Simulation summary

Crystal	Symmetry	Case	Method	Density of states within about 0.2 eV of the Fermi level [states/eV per atom]
YZrP2	R-3m	(10-10) surface, 8.8 Å film	hybrid DFT (HSE06)	0.377